Computed values

Task: estimate the r2SCAN meta-GGA result for TiPt₂S₆ (P3̄1m) (remark: doubtful: it includes the strain energy of another functional's geometry).
Answer: heat of formation -0.75 eV atom⁻¹

Q: What does r2SCAN meta-GGA give for Ta₄Al₂CN (P312)?
A: The heat of formation is -0.67 eV atom⁻¹.

Task: estimate the PET-OMat-S (machine-learned potential) result for Fe2Pt2PdNi (P4mm).
Answer: heat of formation -0.15 eV atom⁻¹

Q: What does SOGGA give for MgHg₂Zn₂Se₅ (C222₁)?
A: The heat of formation is -0.53 eV atom⁻¹.

Task: estimate the DFT-LDA result for RbTlCu₄Cl₄I₂ (Pm) (remark: doubtful: it includes the strain energy of another functional's geometry).
Answer: heat of formation -0.81 eV atom⁻¹

Q: What does DFT-LDA give for TiNbSe₂Te₂ (P3m1) (remark: doubtful: it includes the strain energy of another functional's geometry)?
A: The heat of formation is -0.77 eV atom⁻¹.

Q: What does DFT (PBEsol) give for ZrTi5C4 (P3m1)?
A: The heat of formation is -0.75 eV atom⁻¹.

Task: estimate the DFT (PBEsol) result for Na₄Y₂ScInSe₈ (C2/m).
Answer: heat of formation -1.44 eV atom⁻¹

Task: estimate the AM05 result for Cd₈SSe₂Te₅ (Pmm2) (remark: doubtful: it includes the strain energy of another functional's geometry).
Answer: heat of formation -0.41 eV atom⁻¹

Q: What does PET-OMat-S (machine-learned potential) give for YRu₂Zn₃ (P6/mmm)?
A: The heat of formation is -0.19 eV atom⁻¹.

Task: estimate the BEEF-vdW result for BaW₇O₉ (P4/mmm) (remark: doubtful: it includes the strain energy of another functional's geometry).
Answer: heat of formation -1.45 eV atom⁻¹

Task: estimate the r2SCAN+D3(BJ) result for BrI (F-43m).
Answer: heat of formation 0.41 eV atom⁻¹
In the lab, BrI (Cmc21) shows a formation enthalpy of -2.5 kcal/mol (from solid iodine and liquid bromine, calorimetry).

Q: What does DFT (PBEsol) give for MgAl2Se4 (Ima2) (C2 order)?
A: The heat of formation is -0.91 eV atom⁻¹.

Task: estimate the PET-MAD-S 1.6 (machine-learned potential) result for La₂ScTe (Cmme).
Answer: heat of formation -0.50 eV atom⁻¹

Q: What does r2SCAN meta-GGA give for WAu₄ (I4/m)?
A: The heat of formation is 0.45 eV atom⁻¹.

Q: What does HSE06 hybrid DFT give for CaMg₆Lu (P6̄m2) (remark: doubtful: it includes the strain energy of another functional's geometry)?
A: The heat of formation is -0.03 eV atom⁻¹.

Task: estimate the RPA@PBEsol result for TaCrSi₃C₅ (P3m1) (remark: doubtful: it includes the strain energy of another functional's geometry).
Answer: heat of formation 0.01 eV atom⁻¹

Q: What does DFT (PBEsol) give for AgCu4NiSn2 (Pm)?
A: The heat of formation is -0.02 eV atom⁻¹.

Task: estimate the DFT-LDA result for TiNbCo₂Si₄ (P4̄m2) (remark: doubtful: it includes the strain energy of another functional's geometry).
Answer: heat of formation -0.49 eV atom⁻¹

Task: estimate the r2SCAN meta-GGA result for Y₄CoRhPd (P2/m).
Answer: heat of formation -0.51 eV atom⁻¹

Task: estimate the HSE06 hybrid DFT result for Ni₃Ga (I4/mmm).
Answer: heat of formation -0.23 eV atom⁻¹

Q: What does DFT-LDA give for SbOBr₂I (C2/m) (remark: doubtful: it includes the strain energy of another functional's geometry)?
A: The heat of formation is -0.81 eV atom⁻¹.

Q: What does r2SCAN+D3(BJ) give for WSSe (P3m1) (P3m1 order with 20% unlike pairs)?
A: The heat of formation is -0.79 eV atom⁻¹.

Task: estimate the r2SCAN meta-GGA result for NaSbTe₂ (P1) (P1 ordered phase, 58% dissimilar pairs).
Answer: heat of formation -0.53 eV atom⁻¹

Task: estimate the r2SCAN meta-GGA result for Sc₂GeTe (P3m1).
Answer: heat of formation -1.07 eV atom⁻¹

Task: estimate the r2SCAN meta-GGA result for Pb₂Hg₃SeTe₄ (Immm).
Answer: heat of formation -0.23 eV atom⁻¹

Q: What does DFT (PBEsol) give for LaIrH6 (R-3m)?
A: The heat of formation is -0.57 eV atom⁻¹.

Q: What does PET-OMat-S (machine-learned potential) give for CoPd₅Si₃ (I4̄m2)?
A: The heat of formation is -0.57 eV atom⁻¹.

Q: What does DFT (PBEsol) give for PtNi₅Si₆ (Pmm2)?
A: The heat of formation is -0.54 eV atom⁻¹.

Task: estimate the GAM result for C3S8 (P-1) (remark: doubtful: it includes the strain energy of another functional's geometry).
Answer: heat of formation 0.14 eV atom⁻¹

Q: What does r2SCAN meta-GGA give for Cu₃PS₄ (I4̄2m)?
A: The heat of formation is -0.38 eV atom⁻¹.

Q: What does SevenNet-l3i5 (machine-learned potential) give for Rh₂CoGe (I4/mmm)?
A: The heat of formation is -0.26 eV atom⁻¹.